Calculated properties

crystal; space group; system; functional; result
Hf2ZrCuN; P4/mmm; -; GGA-PBEsol; "density of states within about 0.2 eV of the Fermi energy 0.465 states/eV per atom; polycrystalline shear modulus in the Voigt-Reuss-Hill approximation 92.84 GPa; E_Hill 235.1 GPa; c11 345.3 GPa; c12 85.25 GPa; c13 75.55 GPa"
Ta3PtN; Pm-3m; using the V3PtN cell parameters; GGA-PBEsol; density of states within about 0.2 eV of the Fermi energy 0.581 states/eV per atom
HfMoN2; Pmmn; -; OFR2; density of states within about 0.2 eV of the Fermi energy 0.524 states/eV per atom
CaGeN; P4/nmm; -; LDA; density of states within about 0.2 eV of the Fermi energy 0.177 states/eV per atom